Computed values

| Compound | Symmetry | System | Method | Remark | Result |
|---|---|---|---|---|---|
| ordered Sn1.5Si0.5C3 | R3m, no. 160 | - | BEEF-vdW | - | density of states N(E) averaged over approximately EF ± 0.2 eV 0.221 states/eV per atom |
| Ru4CuAl5 | P4/mmm, no. 123 | - | WC | - | density of states N(E) averaged over approximately EF ± 0.2 eV 0.607 states/eV per atom |
| Nb8Au | I4/mmm, no. 139 | +2% (001) biaxial strain | LDA (VWN) | - | density of states N(E) averaged over approximately EF ± 0.2 eV 0.909 states/eV per atom |
| Ta2NbGa2 | P4/mbm | - | LAK | - | density of states N(E) averaged over approximately EF ± 0.2 eV 0.293 states/eV per atom |
| Ta3Ti3Ir2 | R32, no. 155 | constrained to the Zr3Ti3Ir2 lattice | r²SCAN+rVV10 | - | density of states N(E) averaged over approximately EF ± 0.2 eV 0.802 states/eV per atom |
| YAu2Zn5 | Immm, no. 71 | +1.5% (001) biaxial strain | r²SCAN-L | - | density of states N(E) averaged over approximately EF ± 0.2 eV 0.378 states/eV per atom |
| AgCu2Sn4 | R-3m, no. 166 | - | HISS | - | density of states N(E) averaged over approximately EF ± 0.2 eV 0.336 states/eV per atom |
| PbIr2S6 | P-31m, no. 162 | - | PBEsol | - | density of states N(E) averaged over approximately EF ± 0.2 eV 0.931 states/eV per atom; GH 23.91 GPa; Young's modulus E in the Hill approximation 65.10 GPa; C11 145.2 GPa; C12 88.96 GPa; C13 59.53 GPa |
| ordered EuS0.5Te0.5 | P4/mmm, no. 123 | ε_[100] = +2%, uniaxial | r2SCAN | doubtful: the average over energy may be far from the value at the Fermi level itself, and can even change the other way | density of states N(E) averaged over approximately EF ± 0.2 eV 1.745 states/eV per atom |
| Y4Ir3Au | P4/mmm, no. 123 | - | r2SCAN | doubtful | density of states N(E) averaged over approximately EF ± 0.2 eV 0.390 states/eV per atom |
| VTiMoS6 | P3m1 | on the lattice of WTiMoS6 | rVV10 | doubtful: the average over energy may be far from the value at the Fermi level itself, and can even change the other way | density of states N(E) averaged over approximately EF ± 0.2 eV 0.357 states/eV per atom |
| Ge7Si2C | R3m, no. 160 | - | SOGGA | - | density of states N(E) averaged over approximately EF ± 0.2 eV 0.108 states/eV per atom |
| VMoS2Se2 | C2/m, no. 12 | - | r²SCAN+rVV10 | - | density of states N(E) averaged over approximately EF ± 0.2 eV 0.490 states/eV per atom |
| SrNiAl2 | Cmcm, no. 63 | - | LDA | - | density of states N(E) averaged over approximately EF ± 0.2 eV 0.507 states/eV per atom |
| Cr3Si-type Mo3Pt | - | under 5 GPa | LDA (VWN) | - | density of states N(E) averaged over approximately EF ± 0.2 eV 1.026 states/eV per atom |
| La2Cu2Au3 | C2/m, no. 12 | - | SG4 | - | density of states N(E) averaged over approximately EF ± 0.2 eV 0.609 states/eV per atom |
| LuScSi | I4/mmm, no. 139 | -3% (001) biaxial strain | r2SCAN | - | density of states N(E) averaged over approximately EF ± 0.2 eV 1.046 states/eV per atom; average in-plane stress (tensile positive) -5.536 GPa |
| Nb2PtCo3 | R-3m, no. 166 | - | HSE06 | - | density of states N(E) averaged over approximately EF ± 0.2 eV 0.488 states/eV per atom |
| Nb2VCr | P4/mmm | - | WC | - | density of states N(E) averaged over approximately EF ± 0.2 eV 1.379 states/eV per atom; mean carrier speed at the Fermi energy 4.016 10⁵ m/s |
| YbCuGe | P6_3/mmc, no. 194 | - | r2SCAN | - | density of states N(E) averaged over approximately EF ± 0.2 eV 0.580 states/eV per atom |
| Sr4Ni3Sb | Pmm2, no. 25 | - | HSE06 | - | density of states N(E) averaged over approximately EF ± 0.2 eV 0.334 states/eV per atom |
| HfFeIr2Co2Ga2 | P-4m2, no. 115 | - | PBEsol | - | density of states N(E) averaged over approximately EF ± 0.2 eV 0.406 states/eV per atom; DOS spin polarization near EF -49.14 %; maximum local spin moment 2.677 μ_B; magnetocrystalline anisotropy energy (positive for an easy axis) -0.066 meV/atom; volumetric magnetocrystalline anisotropy Kmc (positive for easy axis, negative for easy plane) -0.787 MJ/m³; local orbital moment on the most magnetic species 0.096 μ_B |
| GaAlSb2 | P63mc | - | TPSS | - | density of states N(E) averaged over approximately EF ± 0.2 eV 0.292 states/eV per atom |
| Ti4N3 | I4/mmm, no. 139 | - | N12 | - | density of states N(E) averaged over approximately EF ± 0.2 eV 0.548 states/eV per atom |